{"formula": "calcium monotelluride", "sg": "#221", "xc": "r2SCAN+rVV10 shifted to the HSE06 gap", "direct absorption at 589 nm [per μm]": 0.21, "efficiency of an ideal solar cell 0.5 μm thick by direct absorption [%]": 1.3}
{"formula": "Tl₃NpO₆", "sg": "#225", "xc": "r2SCAN shifted to the HSE06 gap", "direct absorption at 589 nm [per μm]": 3.7, "efficiency of an ideal solar cell 0.5 μm thick by direct absorption [%]": 22.6}
{"formula": "CeMn₃Cr₄O₁₂", "sg": "#204", "xc": "r2SCAN+U shifted to the HSE06 gap", "direct absorption at 589 nm [per μm]": 0.00, "efficiency of an ideal solar cell 0.5 μm thick by direct absorption [%]": 2.1}
{"formula": "La₁₇Al₄Si₉N₃₃", "sg": "#216", "xc": "r2SCAN shifted to the HSE06 gap", "direct absorption at 589 nm [per μm]": 0.00, "efficiency of an ideal solar cell 0.5 μm thick by direct absorption [%]": 5.4}
{"formula": "K₄AgPu₃O₁₂", "sg": "#229", "xc": "r2SCAN shifted to the HSE06 gap", "direct absorption at 589 nm [per μm]": 0.00, "efficiency of an ideal solar cell 0.5 μm thick by direct absorption [%]": 14.9}
{"formula": "trisilver phosphate", "sg": "#218", "xc": "r2SCAN shifted to the HSE06 gap", "direct absorption at 589 nm [per μm]": 0.38, "efficiency of an ideal solar cell 0.5 μm thick by direct absorption [%]": 9.0}
{"formula": "BiCu6O8", "sg": "Fm-3m", "xc": "r2SCAN shifted to the HSE06 gap", "direct absorption at 589 nm [per μm]": 36, "efficiency of an ideal solar cell 0.5 μm thick by direct absorption [%]": 12.7}
{"formula": "YCu₄Au₃O₁₂", "sg": "#204", "xc": "r2SCAN shifted to the HSE06 gap", "direct absorption at 589 nm [per μm]": 0.039, "efficiency of an ideal solar cell 0.5 μm thick by direct absorption [%]": 17.6}